Computed values

harmonic transition-state theory on RPBE//rev-vdW-DF2 gives *CH2C(C)C(C)CHO + *O → *CH2C(C)C(C)CO + *OH on Ru(0001) a log10 of the forward rate constant in s⁻¹ (200 °C, per site at unit coverages) of -4.0, a log10 of the forward rate constant in s⁻¹ (300 °C, per site at unit coverages) of -1.0, a log10 of the forward rate constant in s⁻¹ (400 °C, per site at unit coverages) of 1.2 and a log10 of the backward rate constant in s⁻¹ (300 °C, per site at unit coverages) of 2.9.
harmonic transition-state theory on rev-vdW-DF2 predicts that the reaction MoH2Cp2* → MoH2(cyclo[CCHCHCHCH])(Cp)* + H* on Mo(321) (remark: this method missed its lab check on barriers; it probably has a faster way to split) has a log10 of the forward rate constant in s⁻¹ (200 °C) of 9.5, a log10 of the forward rate constant in s⁻¹ (300 °C) of 9.9, a log10 of the forward rate constant in s⁻¹ (400 °C) of 10.2, a log10 of the backward rate constant in s⁻¹ (300 °C, per site at unit coverages) of -3.7 and a log10 of the reaction probability per collision from the gas (300 °C) of 0.0.